Computed values

When Ca2InOsO6 (P21/c) is calculated with DFT (r2SCAN), the net magnetization is 0.0 μB/atom.

We ran DFT (r2SCAN) on hexagonal V₅Ge₃ (P6₃/mcm) and found that its net magnetization is 0.2 μB/atom.